formula, space group, functional, result
CaAl2ThO6, Pmn21, "G0W0 from r2SCAN, before the exciton", "theoretical band gap by G0W0, before the exciton 8.60 eV"
CoIrGe2, P21/m, r2SCAN meta-GGA, bulk modulus 161 GPa
cubic Ag3VTe4, #215, r2SCAN+rVV10, density 5.83 g/cm³; energy above competing phases 105 meV/atom; cohesive energy 3.20 eV/atom
trigonal Li2Co12Ni7, #164, r2SCAN meta-GGA, shear modulus 75 GPa; Young's modulus 198 GPa
HfTaTe, P4/nmm, r2SCAN+rVV10, net magnetic moment 0.00 μB/atom
trigonal Tl2ReO5, #143, r2SCAN meta-GGA, theoretical band gap 2.75 eV
tetragonal Rb2Ba4Ti2O9, #87, r2SCAN meta-GGA, theoretical band gap 3.71 eV
rhombohedral MgGa2N2, #166, r2SCAN meta-GGA, net magnetic moment 0.00 μB/atom
Ta3Ru8Al5, Pm-3m, "r2SCAN, harmonic", "lowest optical phonon at Γ (negative if imaginary) by r2SCAN 128 cm⁻¹; highest phonon at Γ without the LO shift by r2SCAN 355 cm⁻¹; lowest phonon among the waves that double the cell (negative if imaginary) by r2SCAN 85 cm⁻¹; most imaginary phonon (negative, or 0 if there is none) by r2SCAN 0 cm⁻¹; top of the phonon spectrum by r2SCAN 355 cm⁻¹; mean phonon frequency by r2SCAN 222 cm⁻¹"
tetragonal Ga16BiAs15, #115, r2SCANh, theoretical band gap 1.11 eV
monoclinic Tm13Te20, #10, r2SCAN meta-GGA, formation energy -1.59 eV/atom
Ta7Tl2C6, P-3m1, r2SCAN meta-GGA, volume 13.3 Å³/atom